LAK on r2SCAN geometries gives a Zn atom (bonded to 5 O; to 6 O without the defect; 3.79 Å from the defect) at an O vacancy (charge +2; the missing O was bonded to 2 Ga and 1 Zn; nearest metals Zn at 1.6 Å, Ga at 2.3 Å, Ga at 2.3 Å, Ga at 2.6 Å and Ga at 3.2 Å) in am-InGaZnO4 (remark: such values missed their lab check; a learned potential made the glass; the sign means little, as η is near 1) a zinc-67 quadrupolar coupling C_Q of 18.3 MHz.